Formula	Space group	System	Method	Remark	Result
Ni5CoRh4(100)	C2/m, no. 12	thickness t = 6.4 Å	r2SCAN meta-GGA	-	density of states within about 0.2 eV of the Fermi level 0.912 states/eV per atom; spin polarisation near the Fermi level -62.44 %; largest spin moment on one atom 2.221 μB
SnPd2La2	-	film with its surfaces parallel to the (100) planes, ≈12-Å-thick layer with the outermost La substituted by Lu, indices in the ordered crystal's lattice basis	v2-sregTM	-	density of states within about 0.2 eV of the Fermi level 0.463 states/eV per atom
MgLaPd4In2	R-3m	-	HSEsol	-	density of states within about 0.2 eV of the Fermi level 0.369 states/eV per atom
Ag4NiSc5	-	film with its surfaces parallel to the (110) planes, with a thickness of about 9 Å, orientation given in the ordered crystal's own axes	BEEF-vdW	-	density of states within about 0.2 eV of the Fermi level 1.028 states/eV per atom
PtZr2Mg(110)	P4mm, no. 99	thickness t = 9.4 Å	mBEEF	-	density of states within about 0.2 eV of the Fermi level 0.807 states/eV per atom
ZnCaBa	P4/mmm, no. 123	-	DFT (PBEsol)	-	density of states within about 0.2 eV of the Fermi level 0.869 states/eV per atom
Ni4NbP2(001)	P42/mnm, no. 136	thickness t = 5.3 Å	r2SCAN meta-GGA	-	density of states within about 0.2 eV of the Fermi level 0.825 states/eV per atom
MgNiSn2	Cmmm	(100) surface, 6.9 Å film	r2SCAN+rVV10	doubtful	density of states within about 0.2 eV of the Fermi level 0.616 states/eV per atom
Ga6Ni2Co	P-3m1, no. 164	-	r2SCAN meta-GGA	-	density of states within about 0.2 eV of the Fermi level 0.485 states/eV per atom
NiCo4(110)	I4/m, no. 87	thickness t = 7.7 Å	r2SCAN meta-GGA	-	density of states within about 0.2 eV of the Fermi level 0.740 states/eV per atom; spin polarisation near the Fermi level -65.23 %; largest spin moment on one atom 2.121 μB
NiPt2Fe	I-4m2, no. 119	-	MS-B86bl	-	density of states within about 0.2 eV of the Fermi level 0.839 states/eV per atom; mean Fermi velocity 2.945 10⁵ m/s; spin polarisation near the Fermi level -50.08 %; largest spin moment on one atom 3.258 μB
ordered Ba0.5Ca0.5(110)	P4/nmm, no. 129	thickness t = 9.9 Å	HSE06 hybrid DFT	-	density of states within about 0.2 eV of the Fermi level 1.148 states/eV per atom
PdPtZrSc	F-43m, no. 216	-	WC	-	density of states within about 0.2 eV of the Fermi level 0.868 states/eV per atom; mean Fermi velocity 4.444 10⁵ m/s
Ru6NbHf5(001)	Immm, no. 71	thickness t = 13.6 Å	HSE06 hybrid DFT	-	density of states within about 0.2 eV of the Fermi level 0.401 states/eV per atom
Pd2Te	-	(001) film, about 12 Å thick, with Ag for the outermost Pd	DFT-LDA	-	density of states within about 0.2 eV of the Fermi level 0.510 states/eV per atom
IrNiSe4	C2/m	sheet, 3 layers	rVV10	-	density of states within about 0.2 eV of the Fermi level 0.616 states/eV per atom
Au2Nb(10-10)	P6/mmm, no. 191	thickness t = 12.0 Å	HSEsol+SOC	-	density of states within about 0.2 eV of the Fermi level 0.562 states/eV per atom
TiMn2Ga3	Cmmm	-	DFT (PBEsol)	-	density of states within about 0.2 eV of the Fermi level 0.639 states/eV per atom; spin polarisation near the Fermi level 3.53 %; shear modulus (Hill average) 64.60 GPa; Young's modulus (Hill average) 164.6 GPa; largest spin moment on one atom 2.646 μB; Poisson's ratio (Hill average) 0.274
AlHf2N	R-3m, no. 166	-	DFT (PBEsol)	-	density of states within about 0.2 eV of the Fermi level 0.333 states/eV per atom; mean Fermi velocity 5.046 10⁵ m/s; shear modulus (Hill average) 93.73 GPa; Young's modulus (Hill average) 234.8 GPa; elastic constant C11 310.9 GPa; elastic constant C12 68.94 GPa
MnMoSc2	P4mm, no. 99	-	r2SCAN+rVV10	-	density of states within about 0.2 eV of the Fermi level 0.922 states/eV per atom; mean Fermi velocity 2.247 10⁵ m/s
CoFe4(001)	Fmmm, no. 69	thickness t = 9.9 Å	r2SCAN meta-GGA	doubtful: two programs disagree under PBEsol	density of states within about 0.2 eV of the Fermi level 0.685 states/eV per atom; spin polarisation near the Fermi level -60.73 %
Ag5Au	P-62m, no. 189	-	HSE06 hybrid DFT	-	density of states within about 0.2 eV of the Fermi level 0.251 states/eV per atom
Ni2Co3Ir(11-20)	P3m1, no. 156	thickness t = 3.8 Å	PBEsol+SOC	-	density of states within about 0.2 eV of the Fermi level 1.546 states/eV per atom; largest spin moment on one atom 1.917 μB; largest orbital moment on one atom, in size 0.099 μB
Rh8Ti(110)	I4/mmm, no. 139	thickness t = 22.8 Å	r2SCAN meta-GGA	-	density of states within about 0.2 eV of the Fermi level 1.244 states/eV per atom